Compound  Symmetry  System  Method  Remark  Result
hexagonal tantalum diboride (TaB<sub>2</sub>)  No. 191  Cd atom occupying a B lattice site (Cd<sub>B</sub>)  optB86b-vdW on r²SCAN geometries  not checked against measurements  dissolution energy of Cd with elemental bulk Cd and B as reference states 6.61 eV
sapphire (aluminum(III) oxide)  -  Re atom occupying an Al lattice site (Re<sub>Al</sub>), net magnetization 2 μB (q = +2), 3 μB (q = +1)  DD-r²SCAN  -  (2+/+) CTL above the VBM 2.69 eV; (2+/+) CTL below the CBM 7.46 eV
diamond cubic elemental silicon  No. 227  Au substitutional paired with a Ga substitutional (Au<sub>Si</sub>–Ga<sub>Si</sub>), net magnetization 2 μB (q = 0), 1 μB (q = -1)  DD-r²SCAN  the spin is unsure  (0/-) CTL above the VBM 0.67 eV; (0/-) CTL below the CBM 0.48 eV
clean (-111) face of HfO<sub>2</sub> in the monoclinic phase  -  Co atom (in C11H10Co2O5; bonded to 4 C and Co, and to O of the surface) of the adsorbed product of the step CCTBA → CO* + C11H10Co2O5* (CCTBA dissociates at its Co-C bond), adsorbate coverage of 0.76 per nm²  r²SCAN ΔSCF on r²SCAN+rVV10 geometries  not checked against measurements; the product may have lower forms; less sure for a transition metal in a compound  core-level Co 2p3/2 binding-energy shift (relative to Co bonded to 5 C and Co in gaseous CCTBA) -0.90 eV; initial-state part of the Co 2p3/2 shift (relative to Co bonded to 5 C and Co in gaseous CCTBA) 0.08 eV; final-state (screening) part of the Co 2p3/2 shift (relative to Co bonded to 5 C and Co in gaseous CCTBA) -0.98 eV
clean p(2×2)-reconstructed Si<sub>0.5</sub>Ge<sub>0.5</sub>(100) surface with asymmetric dimers  -  surface Ge atom (bonded to Si and 2 Ge, and to C of the adsorbate; 0.5 Å below the adsorbate-free surface's top heavy atom) beside intact adsorbed C2H4, adsorbate coverage of 0.82 per nm²  PBEsol ΔSCF on r²SCAN+rVV10 geometries  one random arrangement of the alloy; a 3p hole stands in for the 3d one  BE(Ge 3d5/2) relative to E<sub>vac</sub> of the surface prior to adsorption (single-line experimental calibration) 33.91 eV; Ge 3d5/2 chemical shift referenced to the substrate's own Ge 3d5/2 line -0.01 eV
ordered Hf<sub>0.5</sub>Zr<sub>0.5</sub>O<sub>2</sub>  No. 7  F atom occupying an O lattice site paired with a F atom occupying an O lattice site (F<sub>O</sub>–F<sub>O</sub>), polar orthorhombic phase, Hf and Zr in alternate (001) planes, charge +1, spin 1/2, on the O site with 1 Hf and 2 Zr at a mean 2.11 Å and the O site with 2 Hf and 1 Zr at a mean 2.11 Å, about C1 symmetry, nucleus: Zr with 7 O at 2.06 to 2.26 Å, 3.42 Å from the atom with the most spin  HSE06  hardly checked against measurements for such a metal; this charge is never the stable one; much of the isotropic part may be the PAW potential's error; the isotropic part is numerically unsure by about 3 MHz; the orbital term is left out, and may be large; the isotropic part lacks core polarization  zirconium-91 principal hyperfine coupling (smallest in magnitude) -13.9 MHz; intermediate-magnitude principal value of the ⁹¹Zr hyperfine tensor -17.0 MHz; largest-magnitude principal value of the ⁹¹Zr hyperfine tensor -17.6 MHz
nitrogen-containing SiO<sub>2</sub> on the ±(0001) surfaces of 4H-SiC  -  interstitial H (charge 0; spin moment 1 μB; 2.1 Å into the 4H-SiC from the interface at the C face (000-1) of 4H-SiC; nearest its centre are H at 0.0 Å, C at 1.1 Å and C at 1.9 Å) in a stack  PBEsol on HSE06 geometries  atoms' shifts narrowly missed their lab check; one small model of the interface  initial-state C 1s BE with the defect minus that without it, for one atom 1.1 Å from the defect center -2.03 eV; initial-state C 1s BE with the defect minus that without it, for one atom 1.9 Å from the defect center 0.19 eV; initial-state Si 2p core-electron binding energy shift (ΔCEBE) induced by the defect on one atom lying 2.2 Å from its centre, the 3rd of 3 classes at that radius from highest to lowest value -0.10 eV; initial-state Si 2p BE shift due to the defect for the atom with the 2nd highest of 3 distinct values 2.2 Å from its center 0.02 eV; defect-induced Si 2p XPS binding energy shift in the initial-state approximation for the one atom of the highest-valued of 3 types located 2.2 Å from the center of the defect 0.13 eV; defect-induced C 1s core-level binding energy shift (initial-state approximation, single atom at 2.4 Å from the defect centre, lower-valued of 2 groups there) -0.24 eV
a-InZnO (In:Zn = 5:1)  -  O atom (bonded to 2 In and 2 Zn; 2.67 Å from the defect) at an O vacancy (charge 0; the missing O was bonded to 3 In and 1 Zn; nearest metals In at 2.1 Å, Zn at 2.1 Å, In at 2.1 Å, In at 2.4 Å and In at 3.8 Å)  r²SCAN  not checked against measurements; a learned potential made the glass; it may ionize in a larger cell; with the core hole its sign may differ  initial-state O 1s core-level shift (CLS) from the mean O binding energy in the defect-free film 0.85 eV; O 1s BE shift (initial state only, same atom, defective minus pristine) 0.36 eV
the aqueous cleavage of the Ge-Si bond of Ge(SiH3)(OH)2-SiH3 (a cluster model of SiGe) by HF2⁻  -  6 further explicit waters, etchant at 1 mol/L, associative path  ωB97M-V/C-PCM//B3LYP-D4  this method missed its lab check; no saddle was found, so a constrained structure stands in for it  Gibbs energy of activation Δ‡G for TS1 measured from the isolated reactants (formation of the Ge-F bond, 25 °C) 58.1 kJ mol⁻¹
the reaction COOH* → COH* + O* on Ir(100)  -  -  optB88-vdW//rev-vdW-DF2  not checked against measurements  ΔE<sub>rxn</sub> (species adsorbed separately) 0.28 eV
bare θ-TaN(0001), ending in Ta  -  surface Ta atom (bonded to 3 N, and to C of the adsorbate; level with the adsorbate-free surface's top heavy atom) beside reacted HCOOH (split into CH2O (on Ta) and O (on Ta)), coverage 1.12 per nm²  RPBE ΔSCF on r²SCAN+rVV10 geometries  its lab check passed, but had no case like this; the surface is metastable, as it has a lower form; its calibration, in a metal, may not carry over; other products may be lower  BE(Ta 4f7/2) relative to the Fermi edge with single-line experimental calibration 22.42 eV
amorphous In-Ga-Zn oxide (In:Ga:Zn = 2:1:3)  -  Ga atom (bonded to 4 O; 3.44 Å from the defect) at an O vacancy (charge +2; the missing O was bonded to 2 In and 1 Zn; nearest metals Zn at 2.4 Å, Zn at 2.6 Å, In at 2.7 Å, In at 3.0 Å and In at 3.1 Å)  r²SCAN  such values missed their lab check; a learned potential made the glass  quadrupole interaction constant C_Q of the ⁷¹Ga nucleus 20.6 MHz; EFG asymmetry parameter η 0.57
(010)-oriented β-Ga<sub>2</sub>O<sub>3</sub> with a hydroxylated surface, 5.8 terminal and 5.8 bridge-bonded OH per nm²  -  reaction O-H* + Zr(NMe2)4 → O-Zr(NMe2)3* + HNMe2 (first ligand exchange), in-plane supercell area 1.37 nm²  ωB97M-V//r²SCAN+rVV10  r2SCAN+rVV10 missed its lab check on barriers; a barrierless path may exist; a surface atom is also pulled from its site; other bonds change too; the path ends above the lowest product, and the step's own rise may be far lower  overall reaction barrier, maximum energy rise from any state to a subsequent state, including product desorption 1.00 eV
a-InGaO (In:Ga = 1:1)  -  O atom (bonded to 1 In and 2 Ga; 3.25 Å from the defect) at an O vacancy holding one H (charge +1; as H on metal; the missing O was bonded to 2 In and 1 Ga; nearest metals Ga at 1.7 Å, In at 2.2 Å, In at 2.3 Å, In at 3.6 Å and In at 3.7 Å)  HSE06 on r²SCAN geometries  such values missed their lab check; a learned potential made the glass  oxygen-17 quadrupolar coupling C_Q 5.17 MHz
subsurface interstitial Cl under the Si-terminated C49-TiSi<sub>2</sub>(021) surface  -  axes a < c < b, 1.2 Cl atoms/nm², most stable site 2.37 to 4.73 Å deep  RPBE on rescaled rev-vdW-DF2 geometries  the same calculation in rev-vdW-DF2 missed its lab check on pure metals; the real surface would probably be partly covered by its own adatoms; metastable, as a structure with a displaced host atom lies over 1 eV lower  reaction energy for HCl(g) → Cl(absorbed) + ½ H<sub>2</sub>(g) (negative if exothermic) 6.79 eV; E − E(Cl on surface) 7.76 eV
rutile SnO2  P42/mnm  Hg on Sn's site, charge 0, spin 1, about D2h symmetry, nucleus: O with 2 Sn at 2.04 Å and 1 Hg at 2.13 Å, 2.13 Å from the atom with the most spin, mean of 2 alike  PBEsol on HSE06 geometries  -  ¹⁷O isotropic hyperfine coupling constant -31.4 MHz; anisotropic part b of the ¹⁷O hyperfine interaction (A∥ = a<sub>iso</sub> + 2b) -15.0 MHz; ¹⁷O quadrupole coupling constant 8.24 MHz; N↑ − N↓ in the atom's Voronoi cell 0.187 electrons